Simulation summary

TaSn₃S₈ (space group P2/m), neutral V_S (site 4 of 4), 24-atom supercell by r2SCAN+D3(BJ) => mean radial shift ⟨Δr⟩ of the defect's first neighbours (negative if inward) -0.029 angstrom, largest host-atom relaxation distance 0.368 angstrom
Pd₅Cu₂Sb (space group Fmmm), neutral Sb_Pd (site 2 of 3), 32-atom supercell by r2SCAN meta-GGA => mean radial shift ⟨Δr⟩ of the defect's first neighbours (negative if inward) 0.010 angstrom, largest host-atom relaxation distance 0.327 angstrom
WMnFe4 (space group F-43m), neutral W vacancy, 24-atom cell by r2SCAN meta-GGA => mean radial shift ⟨Δr⟩ of the defect's first neighbours (negative if inward) 0.018 angstrom, largest host-atom relaxation distance 0.045 angstrom
CaAu₁₀Ag₂ (space group P1̄), neutral Au_Ag, 26-atom supercell by r2SCAN meta-GGA => mean radial shift ⟨Δr⟩ of the defect's first neighbours (negative if inward) 0.012 angstrom, largest host-atom relaxation distance 0.029 angstrom
Ca₂PtAu (space group Amm2), neutral V_Ca (next to 3 Au and 4 Pt), 24-atom supercell by r2SCAN meta-GGA => mean radial shift ⟨Δr⟩ of the defect's first neighbours (negative if inward) 0.057 angstrom, largest host-atom relaxation distance 0.130 angstrom
Ti₃Nb₂Al₂C₃ (space group R3̄m), neutral Nb_Al, 40-atom supercell by r2SCAN meta-GGA => mean radial shift ⟨Δr⟩ of the defect's first neighbours (negative if inward) 0.014 angstrom, largest host-atom relaxation distance 0.057 angstrom
CmPd3 (space group Pm-3m), neutral Cm vacancy, 32-atom cell by DFT (PBEsol) => mean radial shift ⟨Δr⟩ of the defect's first neighbours (negative if inward) -0.069 angstrom, largest host-atom relaxation distance 0.069 angstrom
SrPd₂Zn (space group C2/m), neutral V_Pd, 36-atom supercell by r2SCAN meta-GGA => mean radial shift ⟨Δr⟩ of the defect's first neighbours (negative if inward) 0.020 angstrom, largest host-atom relaxation distance 0.121 angstrom
In7NAs6 (space group R3m), neutral In vacancy (site 2 of 7), 42-atom cell by r2SCAN meta-GGA => mean radial shift ⟨Δr⟩ of the defect's first neighbours (negative if inward) 0.541 angstrom, largest host-atom relaxation distance 0.865 angstrom
ScAgTe₂ (space group P2/m), neutral V_Te (site 2 of 2), 32-atom supercell by DFT (PBEsol) => mean radial shift ⟨Δr⟩ of the defect's first neighbours (negative if inward) -0.362 angstrom, largest host-atom relaxation distance 1.440 angstrom
Al₂O₃ (space group Cm), neutral V_Al, 30-atom supercell by r2SCAN meta-GGA => mean radial shift ⟨Δr⟩ of the defect's first neighbours (negative if inward) 0.146 angstrom, largest host-atom relaxation distance 0.410 angstrom
HfTi₂Zn₃ (space group P4/mmm), neutral V_Zn (next to 8 Ti and 6 Zn), 24-atom supercell by r2SCAN meta-GGA => mean radial shift ⟨Δr⟩ of the defect's first neighbours (negative if inward) -0.059 angstrom, largest host-atom relaxation distance 0.111 angstrom
CoNi3 (space group P-6m2), neutral Ni vacancy (next to 12 Ni), 36-atom cell by r2SCAN meta-GGA => mean radial shift ⟨Δr⟩ of the defect's first neighbours (negative if inward) -0.026 angstrom, largest host-atom relaxation distance 0.032 angstrom
Al₃BP₂As₂ (space group R3m), neutral As_P (site 1 of 2), 32-atom supercell by r2SCAN meta-GGA => mean radial shift ⟨Δr⟩ of the defect's first neighbours (negative if inward) 0.050 angstrom, largest host-atom relaxation distance 0.060 angstrom
ZrMn2Pd9 (space group P4/mmm), neutral Mn vacancy, 24-atom cell by DFT (PBEsol) => mean radial shift ⟨Δr⟩ of the defect's first neighbours (negative if inward) -0.019 angstrom, largest host-atom relaxation distance 0.082 angstrom
ScNi₂P₂ (space group I4/mmm), neutral Sc_Ni, 25-atom supercell by r2SCAN meta-GGA => mean radial shift ⟨Δr⟩ of the defect's first neighbours (negative if inward) 0.167 angstrom, largest host-atom relaxation distance 0.174 angstrom
Y₃TaPd₁₂ (space group P4/mmm), neutral V_Pd (site 2 of 5), 32-atom supercell by r2SCAN meta-GGA => mean radial shift ⟨Δr⟩ of the defect's first neighbours (negative if inward) -0.067 angstrom, largest host-atom relaxation distance 0.103 angstrom
Pd₁₅AuIn₄ (space group P4/mmm), neutral V_In (site 1 of 2), 40-atom supercell by r2SCAN meta-GGA => mean radial shift ⟨Δr⟩ of the defect's first neighbours (negative if inward) -0.052 angstrom, largest host-atom relaxation distance 0.105 angstrom
PdAu₆Cu (space group P4/mmm), neutral V_Au (next to 8 Au and 4 Pd), 32-atom supercell by r2SCAN meta-GGA => mean radial shift ⟨Δr⟩ of the defect's first neighbours (negative if inward) -0.046 angstrom, largest host-atom relaxation distance 0.057 angstrom
Mg₂Cd₅HgTe₈ (space group Cm), neutral V_Cd (site 3 of 3), 32-atom supercell by r2SCAN meta-GGA => mean radial shift ⟨Δr⟩ of the defect's first neighbours (negative if inward) -0.179 angstrom, largest host-atom relaxation distance 0.280 angstrom
Pt₈PdCu₂ (space group P1̄), neutral V_Cu, 33-atom supercell by r2SCAN meta-GGA => mean radial shift ⟨Δr⟩ of the defect's first neighbours (negative if inward) -0.028 angstrom, largest host-atom relaxation distance 0.043 angstrom
Ta₂CrPd₉ (space group P4/mmm), neutral V_Pd (site 1 of 4), 24-atom supercell by DFT (PBEsol) => mean radial shift ⟨Δr⟩ of the defect's first neighbours (negative if inward) -0.010 angstrom, largest host-atom relaxation distance 0.023 angstrom
Ca₂Au₃Ga₄Al (space group P4̄m2), neutral V_Ca, 30-atom supercell by r2SCAN meta-GGA => mean radial shift ⟨Δr⟩ of the defect's first neighbours (negative if inward) -0.008 angstrom, largest host-atom relaxation distance 0.109 angstrom
MnCo₃Ga₂ (space group P3̄m1), neutral Co_Ga (site 1 of 3), 36-atom supercell by r2SCAN meta-GGA => mean radial shift ⟨Δr⟩ of the defect's first neighbours (negative if inward) -0.066 angstrom, largest host-atom relaxation distance 0.077 angstrom
ScMoB₂ (space group Amm2), neutral V_Mo, 28-atom supercell by r2SCAN meta-GGA => mean radial shift ⟨Δr⟩ of the defect's first neighbours (negative if inward) 0.021 angstrom, largest host-atom relaxation distance 0.121 angstrom
Ga₇P₄AsSb₂ (space group Cm), neutral V_Ga (site 2 of 7), 28-atom supercell by r2SCAN meta-GGA => mean radial shift ⟨Δr⟩ of the defect's first neighbours (negative if inward) -0.071 angstrom, largest host-atom relaxation distance 0.117 angstrom
Ti₄WC₄N (space group R3̄m), neutral V_W, 40-atom supercell by r2SCAN meta-GGA => mean radial shift ⟨Δr⟩ of the defect's first neighbours (negative if inward) 0.030 angstrom, largest host-atom relaxation distance 0.071 angstrom
Y₂Au₂Si₃ (space group P2₁/m), neutral V_Si (3-fold site), 28-atom supercell by r2SCAN meta-GGA => mean radial shift ⟨Δr⟩ of the defect's first neighbours (negative if inward) -0.183 angstrom, largest host-atom relaxation distance 0.292 angstrom
Ti₂ZnSb₃ (space group P4̄m2), neutral Zn_Sb (5-fold site), 24-atom supercell by r2SCAN meta-GGA => mean radial shift ⟨Δr⟩ of the defect's first neighbours (negative if inward) 0.063 angstrom, largest host-atom relaxation distance 0.189 angstrom
MgY₄Ag₅ (space group P4/mmm), neutral V_Ag (site 3 of 3), 40-atom supercell by r2SCAN meta-GGA => mean radial shift ⟨Δr⟩ of the defect's first neighbours (negative if inward) -0.043 angstrom, largest host-atom relaxation distance 0.119 angstrom
Mg₅In₄Ga (space group P4/mmm), neutral V_In (site 2 of 2), 40-atom supercell by r2SCAN meta-GGA => mean radial shift ⟨Δr⟩ of the defect's first neighbours (negative if inward) -0.032 angstrom, largest host-atom relaxation distance 0.070 angstrom
Hf₂ZrIrAu₂Al₃ (space group Amm2), neutral Hf_Al (site 2 of 2), 36-atom supercell by r2SCAN meta-GGA => mean radial shift ⟨Δr⟩ of the defect's first neighbours (negative if inward) 0.057 angstrom, largest host-atom relaxation distance 0.097 angstrom